| compound | space group | case | functional | remark | result | experimental value |
|---|---|---|---|---|---|---|
| wurtzite MgTe | P63mc | - | HSE06 | - | calculated widest DOS gap near the Fermi level E_F 3.182 eV; calculated HOMO-LUMO energy gap ΔE_HL 3.182 eV | band gap 3.49 eV (β, wurtzite, direct) |
| Mg3SSeTe | P3m1 | - | PBE | - | calculated widest DOS gap near the Fermi level E_F 1.366 eV; calculated HOMO-LUMO energy gap ΔE_HL 1.366 eV | - |
| As2Se3 | - | neutral antisite As on the Se sublattice (As_Se) (site 1 of 2) in a sheet, 30-atom simulation cell | HSE06@PBE | - | calculated widest DOS gap near the Fermi level E_F 0.978 eV; calculated HOMO-LUMO energy gap ΔE_HL 0.923 eV; net magnetic moment of the simulation cell (spin only) 1 μ_B; largest local magnetic moment (spin contribution) 0.219 μ_B | - |
| Mo3S4Te2 | - | neutral S monovacancy (V_S) (site 3 of 4) in a sheet, 27-atom simulation cell | HSE06 | - | calculated widest DOS gap near the Fermi level E_F 1.156 eV; calculated HOMO-LUMO energy gap ΔE_HL 1.156 eV | - |
| zinc-blende AlAs | F-43m | neutral Al vacancy, 32-atom cell | PBE+D3(BJ) | doubtful: the moment doesn't fit the electron count, so bands are partly filled on this k-mesh | calculated widest DOS gap near the Fermi level E_F 1.179 eV; calculated HOMO-LUMO energy gap ΔE_HL 0.000 eV | undoped AlAs (zincblende, F-43m): band gap 2.15 eV (300 K, indirect) |
| 2H-CuGaO2 | P63/mmc | neutral O vacancy, 32-atom cell | PBEsol | - | calculated widest DOS gap near the Fermi level E_F 1.312 eV; calculated HOMO-LUMO energy gap ΔE_HL 1.312 eV | undoped CuGaO2 (phase not stated): optical gap 3.6 eV (direct absorption edge, at F and L points) |
| rhombohedral GeSe | R3m | neutral Se vacancy, 32-atom cell | PBE0@PBE | - | calculated widest DOS gap near the Fermi level E_F 1.093 eV; calculated HOMO-LUMO energy gap ΔE_HL 1.093 eV | undoped GeSe (orthorhombic, Pnma): band gap 1.16 eV |
| Al3BN4 | P-42m | +2.4% biaxial strain in the (001) plane | HSEsol | - | calculated widest DOS gap near the Fermi level E_F 4.244 eV; calculated HOMO-LUMO energy gap ΔE_HL 4.244 eV | - |